{"formula": "In3Al3Ga2As8", "sg": "Pm", "xc": "r2SCAN", "mh* (harmonic average over directions) [m0]": 0.171}
{"formula": "(110) zinc-blende AlAs surface", "sg": "F-43m", "case": "slab thickness = 6.1 Å", "xc": "PBE", "nearest-neighbor distance averaged over all atoms [Å]": 2.466, "film thickness t from the outermost nuclear positions [Å]": 4.503, "smallest interatomic separation [Å]": 2.451}
{"formula": "(001) bcc Ta surface", "case": "slab thickness = 6.6 Å", "xc": "AM05", "electronic density of states near the Fermi level (within about 0.2 eV) [states/eV per atom]": 1.248}
{"formula": "MgGeO3", "sg": "R32", "xc": "PBEsol", "mean high-frequency relative permittivity": 3.808}